Calculated properties

r2SCAN ΔSCF on r2SCAN+rVV10 geometries run on Ir(111), with a quarter layer of O in fcc hollows (2×2), surface Ir atom (bonded to 9 Ir, and to F of the adsorbate; 1.2 Å below the adsorbate-free surface's top heavy atom; one of 3 alike) beside reacted NF3 (split into NO (with O from the slab, with no bond to the surface) and 3 × F (on Ir)), coverage 0.98 per nm² (remark: its lab check passed, but had no case like this; other products may be lower) finished: core-level Ir 4f7/2 binding energy (from the Fermi level, calibrated to one measured line) = 60.83 eV, core-level Ir 4f7/2 binding-energy shift (relative to the substrate's own line) = 0.02 eV, initial-state part of the Ir 4f7/2 shift (relative to the substrate's own line) = 0.03 eV, final-state (screening) part of the Ir 4f7/2 shift (relative to the substrate's own line) = -0.01 eV